Computed values

vdW-DF2 gives atomic Br adsorbed on Ir(111), with a quarter layer of O in fcc hollows (2×2) (areal density of adsorbates: 0.98 nm⁻²) a minimum Br-Ir distance between adsorbate Br and surface Ir of 2.53 Å.